First-principles data

Calculations on FeI2 (space group P-3m1) ((0001) plane strained biaxially by -1.5%) with rev-vdW-DF2 yield a perpendicular strain ε⊥ along the (0001) normal of 0.903 %.
Calculations on rocksalt ScSb with revTPSS yield a DOS within ~0.2 eV of EF of 0.177 states/eV per atom, a ⟨vF⟩ of 6.967 10⁵ m/s, a VRH shear modulus G of 38.41 GPa, a VRH Young's modulus of 97.45 GPa, a single-crystal elastic constant C11 of 171.0 GPa and a single-crystal elastic constant C12 of 19.73 GPa.
Calculations on diamond-cubic Ge (space group Fd-3m) with DFT (PBEsol) yield an incompressibility of 69 GPa. Experiment gives it a bulk modulus of 74.9 GPa (diamond structure, 295 K).
With DFT (r2SCAN), we obtain for ZrNb2N3 (space group Immm) ((100) plane strained biaxially by +2.4%, remaining dimensions unchanged) a DOS within ~0.2 eV of EF of 0.375 states/eV per atom.
With DFT (PBE), we obtain for InSb3STe2Se3 (space group Cm) (fixed BiSb3STe2Se3 cell) (remark: doubtful) a DOS within ~0.2 eV of EF of 0.069 states/eV per atom.
With DFT (PBE), we obtain for In3GaO6 (space group R3) (+2.4% shear strain between [0001] and [11-20]) a strain-induced change in total energy of 1.295 meV per atom and a shearing stress of 1.390 GPa.
Calculations on FeTi2O3Se (space group Cm) with DFT (PBEsol) yield a D_calc of 5.422 g cm⁻³, a mean nearest-neighbour (NN) spacing of 2.023 Å, a cell parameter a of 11.00 Å, a cell parameter along the b axis of 3.108 Å, a lattice constant c of 5.376 Å and a cell angle beta (conventional cell) of 111.8 deg.
Calculations on CdInAlO4 (space group R3m) with DFT (r2SCAN) yield an electron band mass of 0.26 mₑ.